First-principles data

According to PBEsol on r²SCAN+rVV10 geometries, a free-standing (101) film of 6 cation layers cut from tetragonal (P42/nmc) HfO2 (indexed on a 3.6 × 3.6 × 5.2 Å cell, with 2 H2O taken up on each face, doped with 2 Y for Hf and 1 O vacancy per 45 Å² cell, dopants in the outermost cation layer at the face with the lower vacuum level before doping) (remark: not checked against measurements; includes the doped film's leaving its phase) has an energy to dissolve bixbyite Y₂O₃ in the host and precipitate monoclinic HfO₂ of -0.656 eV per Y.
According to one-shot HSE06 on r²SCAN+rVV10 orbitals and geometries, a self-supporting (101)-cut sheet of tetragonal anatase (I41/amd) TiO₂ made up of 6 layers of cations (2×1 cell, bare, 2 Y on Ti sites and 1 O vacancy per 39 Å² cell, dopants in the middle layers) (remark: not checked against measurements) has a solution energy (taking up bixbyite Y2O3 and giving off rutile TiO2) of 1.113 eV per Y.